DFT results

Within DD-RSH-CAM, the Ru_i defect in cubic ordered AlSb0.125As0.875 [F-43m, No. 216] (ordered alloy) is found to have a d_min(Ru–Al), q = +2 of 2.60 Å, a d_min(Ru–Al), q = +1 of 2.57 Å and a d_min(Ru–Al), q = 0 of 2.53 Å.